First-principles data

Within r²SCAN+rVV10, RbSrCl₃ (No. 62) is found to have a Rb RMS displacement per axis at 0 K of 0.062 Å, a Sr RMS displacement per axis at 0 K of 0.048 Å and a Cl RMS displacement per axis at 0 K of 0.072 Å. Er2O2(CN2) (P-3m1) was studied in r²SCAN, where its Er RMS displacement per axis at 0 K equals 0.029 Å, its C RMS displacement per axis at 0 K equals 0.057 Å, its O RMS displacement per axis at 0 K equals 0.051 Å and its N RMS displacement per axis at 0 K equals 0.063 Å. Within r²SCAN, Mg₅ZnO₆ (No. 12) is found to have a Mg RMS displacement per axis at 0 K of 0.047 Å, a Zn RMS displacement per axis at 0 K of 0.040 Å and an O RMS displacement per axis at 0 K of 0.051 Å. CuC₂O₂N₂H₁₀Cl₂ (No. 2) was studied in r²SCAN+rVV10, where its N RMS displacement per axis at 0 K equals 0.067 Å, its H RMS displacement per axis at 0 K equals 0.150 Å, its Cu RMS displacement per axis at 0 K equals 0.052 Å, its C RMS displacement per axis at 0 K equals 0.077 Å, its O RMS displacement per axis at 0 K equals 0.071 Å and its Cl RMS displacement per axis at 0 K equals 0.062 Å. Within r²SCAN, stannite-type CFTSe is found to have a Cu RMS displacement per axis at 0 K of 0.054 Å, a Fe RMS displacement per axis at 0 K of 0.048 Å, a Sn RMS displacement per axis at 0 K of 0.039 Å and a Se RMS displacement per axis at 0 K of 0.043 Å. Within r²SCAN, barium tetraborate (BaB₄O₇) (No. 31) is found to have a Ba RMS displacement per axis at 0 K of 0.034 Å, a B RMS displacement per axis at 0 K of 0.049 Å and an O RMS displacement per axis at 0 K of 0.049 Å. AuInSe₂ (No. 84) was studied in r²SCAN+rVV10, where its Au RMS displacement per axis at 0 K equals 0.045 Å, its In RMS displacement per axis at 0 K equals 0.050 Å and its Se RMS displacement per axis at 0 K equals 0.050 Å. Within r²SCAN+U, SrMgCr(PO₄)₂ (No. 2) is found to have a Sr RMS displacement per axis at 0 K of 0.042 Å, a Mg RMS displacement per axis at 0 K of 0.055 Å, a Cr RMS displacement per axis at 0 K of 0.042 Å, a P RMS displacement per axis at 0 K of 0.040 Å and an O RMS displacement per axis at 0 K of 0.058 Å.